formula	symmetry	case	method	electron mobility at 300 K (AMSET) [cm²/(V s)]	AMSET-calculated n-type mobility at 300 K along the axis with the second-highest mobility [cm²/(V s)]	ratio of POP to total scattering rate for electrons in the pristine crystal at T = 300 K [%]	inverse electron lifetime due to polar phonons in the impurity-free crystal at 300 K [per ps]	AMSET-calculated mobility at 300 K for an electron concentration of 10¹⁹ cm⁻³ [cm²/(V s)]	electrical conductivity at an electron concentration of 10¹⁹ cm⁻³ and 300 K (AMSET) [S/cm]
HgZn4Te5	I-4	temperature: 300, bands: hse06, carriers: electrons, doping: 19	AMSET (r²SCAN's bands fitted to HSE06's, with spin-orbit coupling)	594	590	97	26.3	629	1007